DFT results

Task: estimate the r2SCAN-D4/SMD//B3LYP-D4 with no outer waters result for the aqueous conversion of [Cu(C5H7NO4)(H2O)3] (square pyramidal, doublet, ligand bound by 1 amine N and 1 carboxyl O) to [Cu(C5H7NO4)(H2O)2] (square pyramidal, doublet, ligand bound by 1 amine N and 2 carboxyl O) (balanced by liquid water; ligand, in any protonation state: L-glutamate) (remark: not checked against measurements).
Answer: change in standard Gibbs free energy at 25 °C 6.1 kJ mol⁻¹

Q: What does HSE give for Ge on Ti's site in anatase TiO2 (space group I41/amd) (charge +1, spin 1/2, about Cs symmetry, nucleus: O with 1 Ge at 1.88 Å and 2 Ti at 1.93 to 2.04 Å, 2.64 Å from the atom with the most spin, mean of 2 alike)?
A: The p-orbital spin population in the atom's PAW sphere is 0.033 electrons.

Q: What does RPBE//rev-vdW-DF2 give for Al(N(CH$_{3}$)$_{2}$)* + H* → Al* + HN(CH$_{3}$)$_{2}$* on Al/Ir-terminated IrAl(110) (remark: the saddle has no imaginary mode on a rigid slab; the saddle is only one stage's, and another may be higher; DFT didn't follow the whole path)?
A: The E$_{a}$ relative to separately adsorbed reactants is 1.55 eV.

Task: estimate the RPBE on r2SCAN geometries result for slip by 1/3[11-2-3] on (01-11) in TiB2 (space group P6/mmm) (between atomic planes 1.35 Å apart) (remark: not checked against measurements).
Answer: unstable SFE with out-of-plane relaxation only 4183 mJ/m²

Q: What does r²SCAN give for an O vacancy near the interface of SiO2 on GaN(1-100) (1.4 Å into the amorphous SiO2 from interface 2, at a site bonded to 2 Si) (remark: one site in one model; shallow levels aren't counted)?
A: The charge state with minimum formation energy at the GaN VBM is 2 e and the q(E$_{F}$ = E$_{CBM}$), GaN is 0.00 e.

Q: What does r²SCAN give for an O vacancy near the interface of orthorhombic Hf0.5Zr0.5O2(100) on amorphous SiO2 (3.0 Å into the orthorhombic Hf0.5Zr0.5O2 from interface 2, at a site bonded to 2 Hf + 1 Zr) (remark: one site in one model; not converged with the cell's size; the same calculation in HSE06 missed its lab check)?
A: The Hubbard U of the defect level, U_eff, with q = +1 as the middle charge state is 0.43 eV.

Q: What does transition-state theory on optB88-vdW//r2SCAN+rVV10 give for bis(ethylcyclopentadienyl)ruthenium adsorbed on a full inhibitor layer of pivalic acid (bound by tBuCOOH + NH2* → C5H9O2* + NH3; 3.4 per nm²), less one molecule per cell, on amorphous Si$_{3}$N$_{4}$ with surface densities of 4.3 NH$_{2}$ and 4.3 NH per nm² (1.16 nm² cell) (remark: not checked against measurements; one patch of a glass that a learned potential made; the slab has a lower form; with estimated vibrations)?
A: The activation energy of non-dissociative desorption at 250 °C (Arrhenius) is 1.00 eV, the lg(k$_{des}$/s⁻¹), molecular desorption, T = 150 °C is 6.3, the lg(k$_{des}$/s⁻¹), molecular desorption, T = 250 °C is 8.6 and the lg(k$_{des}$/s⁻¹), molecular desorption, T = 350 °C is 10.2.

Q: What does LDA give for Gd-doped polar orthorhombic ZrO$_{2}$ (Pca2₁) with Gd on 6.25% of cation sites and charge-compensating vacancies on 1.56% of O sites ((111) film at -1% biaxial strain, one quasi-random Zr30Gd2O63 cell, single domain, axis 1 the long one and 3 along the polarization as counted from fluorite) (remark: not checked against measurements; the polar phase is strongly distorted; functionals disagree widely)?
A: The d$_{33}$,f along the film normal is 1.01 pm/V.

Q: What does ωB97M-V//ωB97X-D3(BJ) give for gaseous Si2H5Cl (name: chlorodisilane) (remark: not checked against measurements)?
A: The E(neutral) − E(anion) at the anion's equilibrium geometry is 1.68 eV.

Task: estimate the DD-r2SCAN result for C in an interstitial position in monoclinic Ga$_{2}$O$_{3}$ (net spin 0 μB at charge +4 and 1 μB at charge +3) (remark: one charge is never the lowest (negative U); the host also self-traps holes; from an extrapolated curve; such barriers missed their lab check, and real ones can be far lower).
Answer: Marcus barrier height for hole trapping at the defect with charge +3 0.15 eV

Q: What does scalar-relativistic r2SCAN give for an isolated neutral S–W atom pair (lowest electronic state found, head-on collision, by centre-of-mass energy) (remark: not checked against measurements; lacks spin-orbit coupling, which matters here)?
A: The internuclear separation at closest approach for E = 1 eV is 1.645 Å, the internuclear separation at closest approach for E = 3 eV is 1.595 Å, the internuclear separation at closest approach for E = 10 eV is 1.477 Å, the internuclear separation at closest approach for E = 30 eV is 1.301 Å, the internuclear separation at closest approach for E = 100 eV is 1.048 Å and the internuclear separation at closest approach for E = 300 eV is 0.815 Å.

Q: What does r²SCAN give for an O atom (bonded to 1 In and 2 Ga; 2.17 Å from the defect) at an O vacancy (charge +2; the missing O was bonded to 4 Ga; nearest metals Ga at 2.2 Å, Ga at 2.2 Å, Ga at 2.5 Å, Ga at 2.7 Å and Ga at 3.5 Å) in amorphous In-Ga oxide (In:Ga = 1:5) (remark: not checked against measurements; a learned potential made the glass; without the cell's charged background, about 0.2 eV higher per unit of positive charge; with the core hole its sign may differ)?
A: The initial-state chemical shift of the O 1s binding energy from its mean in the defect-free film is 0.38 eV and the O 1s binding energy shift in the initial-state approximation, relative to the same atom without the defect is 0.87 eV.